Formula	Space group	Case	Method	Remark	Heat of formation [eV per atom]
double perovskite WMgSr2O6	I4/m	-	DFT (PBEsol)	-	-2.87
Cu2Pt3Co	P3m1	-	r2SCAN meta-GGA	doubtful: it includes the strain energy of another functional's geometry	-0.08
AgSe	F-43m	-	DFT (PBE)	-	0.08
FeAsS	P2_1/c	-	DFT (PBEsol)	-	-0.61
1T-TiSe2	-	sheet, 1-layer-thick film	DFT-LDA	doubtful: it includes the strain energy of another functional's geometry	-1.08
BiOI	Pnma	-	r2SCAN meta-GGA	-	-1.04
Mo3Ge2Si4	C2/m	-	DFT (PBE)	-	-0.36
GeSb2Se2Te2	R3m	-	MS2	doubtful: it includes the strain energy of another functional's geometry	-0.10
Ta2AgLiTe6	C2/m	-	DFT (PBE)	doubtful: it includes the strain energy of another functional's geometry	-0.37
WS3	P4/ncc	sheet, 1 layer	rev-vdW-DF2	-	-0.34
Sr5Sb3O12	P-1	-	DFT (PBEsol)	-	-2.32
Ta2AsP	Imm2	-	PET-OMAD-S (machine-learned potential)	-	-0.81
Mo3Ta2ZrC6	P2/m	-	MACE-MPA-0 (machine-learned potential)	-	-0.30
LaSiGeTaO8	I-4m2	-	DFT (PBE)	-	-2.58
CrTiBr5Cl	-	sheet	DFT (PBE)	doubtful: it includes the strain energy of another functional's geometry	-1.16
RuNiSi2	Pmn21	-	DFT (PBE)	-	-0.59